Q: What does PW91 give for hexagonal Pt$_2$Ge (space group P6$_3$/mmc)?
A: The calculated energy band gap is 0.00 eV.

Task: estimate the PBE result for tetragonal VWO$_5$ (space group I4mm) (P = 3 GPa).
Answer: density of states at the Fermi energy 0.314 states/eV per atom and spin polarisation in the vicinity of the Fermi level 5.72 %

Task: estimate the GFN1-xTB (tight binding) result for monoclinic GeSi$_5$N$_8$ (space group Pm) (+1.6% [100] uniaxial strain, lateral dimensions fixed).
Answer: elastic strain energy 2.603 meV per atom and tension-positive uniaxial stress 4.485 GPa

Q: What does WC give for tetragonal PbSnO$_3$ (space group P4mm) (remark: without LO-TO splitting)?
A: The highest Γ-point phonon frequency is 642 cm⁻¹.

Q: What does PET-OMat-S (machine-learned potential) give for tetragonal LuAlN$_2$ (space group I4$_1$/amd)?
A: The atomic volume is 11.2 A^3/atom.

Q: What does HSE06@PBE give for rhombohedral InAlO$_3$ (space group R32) (under biaxial strain of -1% in the (10$\bar{1}$0) plane)?
A: The calculated energy band gap is 4.27 eV.

Q: What does PET-OMat-S (machine-learned potential) give for beta-Ag$_2$Te (space group P2$_1$/c) (under biaxial strain of +0.8% in the (010) plane)?
A: The elastic strain energy is 0.793 meV per atom and the mean in-plane normal stress in the tension-positive convention is 0.651 GPa.

Q: What does PET-OMat-S (machine-learned potential) give for monoclinic Fe$_2$CoNiB$_4$ (space group Pm) ([100]–[010] shear strain: +2.4%)?
A: The elastic strain energy is 2.698 meV per atom and the shear stress is 4.506 GPa.

Q: What does PBE give for trigonal KLiSO (space group P3m1)?
A: The calculated energy band gap is 0.70 eV.

Q: What does SevenNet-0 (machine-learned potential) give for monoclinic Ni$_3$Se$_4$ (under biaxial strain of +3% in the (010) plane)?
A: The elastic strain energy is 5.905 meV per atom and the mean in-plane normal stress in the tension-positive convention is 1.752 GPa.

Q: What does WC+SOC give for tetragonal Al$_2$SbAs (space group P$\bar{4}$m2)?
A: The calculated lowest direct bandgap is 0.439 eV.

Task: estimate the WC result for cubic LiIn (space group Fd$\bar{3}$m).
Answer: lowest Γ-point phonon frequency excluding acoustic modes (imaginary reported as negative) 131.2 cm⁻¹

Task: estimate the revTPSS result for rhombohedral In$_2$GaAlO$_6$ (space group R3).
Answer: m$_h$* (harmonic average over directions) 1.911 m₀

Q: What does MS2 give for trigonal Li$_2$SnN$_2$ (space group P$\bar{3}$m1) (remark: doubtful; without LO-TO splitting)?
A: The highest Γ-point phonon frequency is 590 cm⁻¹.

Q: What does PBE give for orthorhombic MgGeN$_2$ (under biaxial strain of -1.5% in the (001) plane)?
A: The low-frequency dielectric constant is 9.1.

Task: estimate the r²SCAN result for trigonal Sn$_2$Ge$_3$C$_3$ (space group P3m1).
Answer: atomic volume 16.9 A^3/atom

Q: What does PBE give for monoclinic Y$_2$AlGaN$_4$ (space group Pm) (in the In$_2$AlGaN$_4$ lattice)?
A: The mean nearest-neighbour distance is 1.976 Å and the mean bond length between the Y site and its 4 nearest neighbours is 2.184 Å.

Task: estimate the PBE result for monoclinic Si$_4$C$_3$Ge (space group Cm) ([100]–[010] shear strain: +3.6%).
Answer: DOS near E$_F$ (about ±0.2 eV) 0.139 states/eV per atom, elastic strain energy 5.006 meV per atom and shear stress 3.418 GPa

Q: What does PBE give for monoclinic In$_2$ScAlN$_4$ (space group Pm)?
A: The atomic volume is 14.2 A^3/atom.

Task: estimate the PBE result for tetragonal LiBPbO$_4$ (space group I$\bar{4}$).
Answer: lowest Γ-point phonon frequency excluding acoustic modes (imaginary reported as negative) 160.4 cm⁻¹, ε$_∞$ (isotropic average) 4.711 and static refractive index n(0) averaged over directions 2.170

Q: What does HSE06@PBE give for In3Al5N8 (space group P3m1)?
A: The calculated lowest direct bandgap is 1.486 eV.

Task: estimate the LDA result for hexagonal Sc$_2$LuAlO$_6$ (space group P$\bar{6}$m2) (P = 16 GPa).
Answer: calculated energy band gap 3.26 eV

Task: estimate the PET-OMAD-S (machine-learned potential) result for tetragonal NbGe$_2$ (space group I4/mmm) (starting from the MoSi$_2$-type structure) (remark: without LO-TO splitting).
Answer: highest Γ-point phonon frequency 205 cm⁻¹

Q: What does SevenNet-0 (machine-learned potential) give for orthorhombic Pb$_2$TiZrO$_6$ (space group Pmm2)?
A: The atomic volume is 14.5 A^3/atom.